First-principles data

Q: What does hybrid DFT (HSE06) give for Si at the O position (SiO) (2-fold site) in palmierite-type Ba3Nb2O8 (sublattice concentration 1/32)?
A: The theoretical widest band gap in the vicinity of the Fermi level is 2.054 eV, the theoretical HOMO-LUMO gap is 2.054 eV and the net spin magnetization integrated over the cell is 2 μ_B.

Task: estimate the hybrid DFT (HSE06) result for 1T-titanium disulfide (P-3m1).
Answer: theoretical widest band gap in the vicinity of the Fermi level 0.606 eV and theoretical HOMO-LUMO gap 0.606 eV
As measured, it has a band gap of 0.17 eV (1T).